{"formula": "a P vacancy near the interface of pseudomorphic In0.5Ga0.5P on GaAs(001)", "case": "0.7 Å into the In0.5Ga0.5P from interface 1, at a site bonded to 3 Ga + 1 In", "xc": "HISS", "remark": "one site in one model; the same calculation in HSE06 missed its lab check", "effective correlation energy U (charge +2) [eV]": -0.28, "effective correlation energy U (charge +1) [eV]": 1.13}